Within DFT (PBEsol), a single Mn adatom at a close-packed step of V(110) (remark: the same calculation in r2SCAN+rVV10 missed its lab check on barriers; the program warned about an electronic state; functionals disagree on its spin) is found to have an Ehrlich–Schwöbel barrier via hopping (saddle-point energy at the step minus that on the terrace) of 0.995 eV.